Al2Pt (Fm-3m), I_i, most stable configuration, I on the site of a displaced Pt atom, 8 Al and 1 Pt neighboring I, host Pt left off lattice positions, relative to I2 gas by PBEsol on rescaled r²SCAN geometries (remark: not checked against measurements; the lowest interstitial has a host atom off its site, which may take a high barrier to reach; in the undisturbed crystal it would dissolve less, bind to vacancies much more strongly and perhaps move faster) => solution energy without ZPE correction 1.76 eV, dissolution energy with r2SCAN zero-point correction 1.78 eV
thermal ALD of NiSi on Ni/Si-terminated NiSi(010) (axes b < a < c) from NiCp2, then SiH4, doses: 10 Pa for 2 s then 100 Pa for 10 s, with 5 s purges by a mean-field microkinetic model on optB88-vdW//rev-vdW-DF2 (worse than guessing on published processes) (remark: this model missed its lab check; growth from the precursor alone may be false; the model has no sink for the precursor's carbon, so any that stays limits growth; self-limited growth, off the film's composition, with solid SiC favoured; not yet steady) => net growth per cycle (GPC) of Ni at 200 °C 0.51 atoms/nm², net growth per cycle (GPC) of Si at 200 °C 1.0 atoms/nm²
β-Si3N4(0001) with surface densities of 6.0 nm⁻² for NH2 and 6.0 nm⁻² for NH, band of the symmetric N-H stretch of weakly hydrogen-bonded NH2 bonded to Si (one mode per cell) at the reacting site after the step N-H* + Ru(EtCp)(dmpd) → N-Ru(EtCp)* + Hdmpd (dmpd = 2,4-dimethylpentadienyl), 1.5 nm² supercell by rev-vdW-DF2 (remark: such values missed their lab check in r2SCAN+rVV10; the product may have lower forms) => vibrational frequency in the harmonic approximation 3337 cm⁻¹
amorphous SiO2 with 4.1 OH per nm², etch step (*O)SiF3 + HF(g) + NH3(g) → *OH + NH3(g) + SiF4(g) (HF breaking the last Si-O back bond, with NH3 as the proton's relay; once the site has reacted with 2 HF), at a site where one Si atom starts bonded to F at 1.57, F at 1.57, F at 1.57, O at 1.59 Å, 1.45 nm² cell by rev-vdW-DF2//r²SCAN+rVV10 (remark: r2SCAN+rVV10 missed its lab check on barriers; a higher saddle may lie on the way; a lower path may exist; one patch of a glass that a learned potential made; one site of one small amorphous model; the saddle covers only a later part of the step; the saddle may be that of another motion; the surface is metastable, as it has a lower form) => activation energy from the adsorbed state 1.02 eV, Ea,overall (largest rise from any state to a later one, incl. desorption) 1.69 eV